Computed values

| crystal | symmetry | system | method | remark | result |
|---|---|---|---|---|---|
| amorphous InGaZnO4 of low density (4.75 g/cm³) | - | In atom (neighbours O at 2.07, 2.09, 2.09, 2.11 and 2.26 Å; nearest metal Ga at 3.34 Å; 2.65 Å from the defect) at interstitial H (charge +1; as a hydroxyl; nearest metals In at 2.5 Å, In at 2.5 Å, Zn at 2.6 Å, In at 2.7 Å and In at 2.7 Å) | LAK ΔSCF on r²SCAN geometries | not checked against measurements; a learned potential made the glass; without the cell's charged background, about 0.2 eV higher per unit of positive charge | core-level In 3d binding-energy shift (relative to its element's mean in the defect-free film) 0.20 eV |
| bixbyite In2O3 | Ia-3 | vacancy of In next to a vacancy of O, charge -1, on the In site with 6 O at 2.13 to 2.23 Å, atom: In with 6 O at 2.07 to 2.28 Å, 3.3 Å from the defect | PBEsol ΔSCF on r²SCAN geometries | such values missed their lab check, which had only other elements | core-level In 3d binding-energy shift (relative to the same site in the perfect crystal) -0.75 eV; core-level In 3d binding-energy shift (relative to the mean over In's sites in the perfect crystal) -0.79 eV |
| amorphous In-Ga-Zn-O (In:Ga:Zn = 2:2:1) | - | In atom (neighbours O at 2.05, 2.11, 2.20, 2.22, 2.31 and 2.31 Å; nearest metal Ga at 2.94 Å), defect-free, quenched sample 2 | r²SCAN ΔSCF | not checked against measurements; a learned potential made the glass | core-level In 3d binding-energy shift (relative to its element's mean in the defect-free film) -0.40 eV |
| amorphous In-Ga-Zn-O (In:Ga:Zn = 10:1:1) | - | In atom (neighbours O at 2.10, 2.13, 2.21, 2.23, 2.24 and 2.27 Å; nearest metal In at 3.19 Å), defect-free, quenched sample 4 | HSE06 ΔSCF on r²SCAN geometries | not checked against measurements; a learned potential made the glass | core-level In 3d binding-energy shift (relative to its element's mean in the defect-free film) -0.15 eV |
| amorphous indium gallium oxide with an atomic In:Ga ratio of 3:1 | - | In atom (neighbours O at 2.08, 2.16, 2.22, 2.24 and 2.31 Å; H at 1.96 Å; nearest metal In at 3.04 Å; 1.96 Å from the defect) at an O vacancy holding one H (charge +1; as H on metal; the missing O was bonded to 3 In and 1 Ga; nearest metals In at 2.0 Å, In at 2.2 Å, In at 2.3 Å, Ga at 2.9 Å and In at 3.7 Å) | HSE06 ΔSCF on r²SCAN geometries | not checked against measurements; a learned potential made the glass; without the cell's charged background, about 0.2 eV higher per unit of positive charge | core-level In 3d binding-energy shift (relative to its element's mean in the defect-free film) 0.13 eV |
| amorphous In-Ga-Zn oxide (In:Ga:Zn = 4:2:3) | - | In atom (neighbours O at 2.11, 2.11, 2.20, 2.21 and 2.53 Å; H at 1.79 Å; nearest metal Ga at 3.32 Å; 1.79 Å from the defect) at an O vacancy holding one H (charge -1; as H on metal; the missing O was bonded to 3 In; nearest metals In at 1.7 Å, In at 2.1 Å, In at 2.3 Å, Ga at 3.0 Å and Zn at 3.1 Å) | HSE06 ΔSCF on r²SCAN geometries | not checked against measurements; a learned potential made the glass; it may ionize in a larger cell; metals trap two of the electrons, and in HSE06 such forms are almost never as stable as charge +1; without the cell's charged background, about 0.2 eV higher per unit of positive charge | core-level In 3d binding-energy shift (relative to its element's mean in the defect-free film) -0.03 eV |
| Al2O3-covered, cation-terminated In0.5Ga0.5As(001) | - | In atom (bonded to 3 As at 2.57 to 2.58 Å; 3.1 Å from the defect's centre; 3.7 Å into the In0.5Ga0.5As from the interface) at an As vacancy (charge +1; 1.9 Å into the In0.5Ga0.5As from the interface) in a stack | PBEsol ΔSCF on HSE06 geometries | atoms' shifts narrowly missed their lab check; one small model of the interface; the alloy is an ordered stand-in; not converged with the cell's size | core-level In 3d binding-energy shift (relative to the mean line inside the In0.5Ga0.5As without the defect) 0.50 eV; initial-state part of the In 3d shift (relative to the mean line inside the In0.5Ga0.5As without the defect) 0.51 eV |
| amorphous indium zinc oxide with an atomic In:Zn ratio of 1:3 | - | In atom (with a share of the trapped electrons; neighbours O at 2.18, 2.21, 2.24 and 2.30 Å; nearest metal Zn at 2.70 Å; 3.6 Å from the defect) at interstitial H (charge -1; as a hydroxyl; nearest metals Zn at 2.3 Å, Zn at 2.4 Å, Zn at 2.5 Å, Zn at 2.7 Å and Zn at 2.9 Å) | LAK ΔSCF on r²SCAN geometries | not checked against measurements; a learned potential made the glass; it may ionize in a larger cell; metals trap two of the electrons, and in HSE06 such forms are almost never as stable as charge +1; includes a lasting rearrangement of the glass; without the cell's charged background, about 0.2 eV higher per unit of positive charge | core-level In 3d binding-energy shift (relative to its element's mean in the defect-free film) -0.62 eV |
| amorphous indium gallium oxide with an atomic In:Ga ratio of 1:1 | - | In atom (neighbours O at 2.10, 2.10, 2.11, 2.12 and 2.15 Å; nearest metal In at 3.12 Å), defect-free, quenched sample 2 | r²SCAN ΔSCF | not checked against measurements; a learned potential made the glass | core-level In 3d binding-energy shift (relative to its element's mean in the defect-free film) 0.13 eV |
| amorphous In-Ga-Zn-O (In:Ga:Zn = 1:1:4) | - | metal with a share of the trapped electrons at an O vacancy holding one H (charge -1; with two electrons trapped on metals) | r²SCAN ΔSCF | not checked against measurements; a learned potential made the glass; without the cell's charged background, about 0.2 eV higher per unit of positive charge; most sites may ionize in a larger cell; some sites include a lasting rearrangement of the glass; most sites are probably less stable than at charge +1 | core-level In 3d binding-energy shift (relative to its element's mean in the defect-free film, mean over 8 sites where that is In) -0.48 eV; core-level In 3d binding-energy shift (relative to its element's mean in the defect-free film, lowest of 8 sites where that is In) -0.98 eV; core-level In 3d binding-energy shift (relative to its element's mean in the defect-free film, highest of 8 sites where that is In) -0.01 eV; core-level Zn 2p binding-energy shift (relative to its element's mean in the defect-free film, mean over 10 sites where that is Zn) 0.00 eV; core-level Zn 2p binding-energy shift (relative to its element's mean in the defect-free film, lowest of 10 sites where that is Zn) -0.28 eV; core-level Zn 2p binding-energy shift (relative to its element's mean in the defect-free film, highest of 10 sites where that is Zn) 0.37 eV |
| amorphous Al2O3/amorphous In3GaZn2O8 heterostructure | - | In atom (bonded to 5 O at 2.06 to 2.38 Å; 3.8 Å from the defect's centre; 5.0 Å into the amorphous In3GaZn2O8 from the interface) at an O vacancy with added 2 H (charge +4; 2.0 Å into the amorphous In3GaZn2O8 from the interface) in a stack | HSE06 ΔSCF | atoms' shifts narrowly missed their lab check; one small model of the interface; includes a wider rearrangement of the stack; the passivant doesn't stay bonded at the defect | core-level In 3d binding-energy shift (relative to the mean line inside the amorphous In3GaZn2O8 without the defect) 1.35 eV |
| amorphous In-Ga-Zn-O (In:Ga:Zn = 2:1:2) | - | In atom (neighbours O at 2.11, 2.19, 2.24, 2.26 and 2.27 Å; H at 1.86 Å; nearest metal In at 3.26 Å; 1.86 Å from the defect) at interstitial H (charge -1; as H on metal; nearest metals In at 1.9 Å, In at 2.0 Å, Zn at 3.1 Å, Zn at 3.3 Å and Zn at 3.5 Å) | HSE06 ΔSCF on r²SCAN geometries | not checked against measurements; a learned potential made the glass; usually not the lowest form at this charge; includes a lasting rearrangement of the glass; without the cell's charged background, about 0.2 eV higher per unit of positive charge | core-level In 3d binding-energy shift (relative to its element's mean in the defect-free film) -0.11 eV |
| amorphous In-Ga-Zn oxide (In:Ga:Zn = 4:1:1) | - | In atom (neighbours O at 2.06, 2.10, 2.12, 2.21 and 2.21 Å; nearest metal Ga at 3.12 Å; 2.29 Å from the defect) at an O vacancy (charge +2; the missing O was bonded to 2 In and 2 Ga; nearest metals Ga at 2.2 Å, In at 2.3 Å, In at 2.5 Å, Ga at 2.8 Å and Zn at 3.3 Å) | HSE06 ΔSCF on r²SCAN geometries | not checked against measurements; a learned potential made the glass; includes a lasting rearrangement of the glass; without the cell's charged background, about 0.2 eV higher per unit of positive charge | core-level In 3d binding-energy shift (relative to its element's mean in the defect-free film) 0.05 eV |